Calculations on O interstitial in a TiN(001)/monoclinic HfO₂(010)/TiN(001) stack containing 3.7 additional O per nm² (10.4 Å from the electrode's outer plane at interface 1, in the monoclinic HfO2, 9.4×10¹³ per cm²) with DFT-HSE06 (remark: one site in one model; the defect moves or rebonds away from this site) yield a defect charge state q at the Fermi level of the electrode of -2 e, a Bader electrons gained by the electrode from the defect of -0.85, a minimum bond length at the O atom (O–Hf bond) of 2.02 angstrom and an oxygen Bader charge of -1.33 e.